Computed values

When Zn solute at the bcc Mo Σ7 (321)[-111] STGB (substitutional at Mo site, 5.38 solute atoms/nm²) is calculated with r²SCAN + Landauer transport (remark: this method missed its lab check on pure metals' clean boundaries; may not be converged), the solute-induced increase in specific grain boundary resistance is 0.41 fΩ m², the specific resistance (resistance × area) is 1.18 fΩ m², the electron reflection coefficient R (mean) is 58.4 % and the ballistic Landauer conductance per unit area is 0.4959 ×10¹⁵ S/m².

We ran r²SCAN+rVV10 on the band of the umbrella of CH3 bonded to N (mixed with the antisymmetric deformation of CH3 bonded to N; 2 modes per cell) at the reacting site after the step SiMe3(NMe2) → SiMe3* + NMe2* on bare hexagonal La2O3(0001) (1.2 nm² cell) (remark: not checked against measurements; the product may have lower forms) and found that its IR intensity per cell from the dynamic dipole normal to the surface is 0.6 km/mol.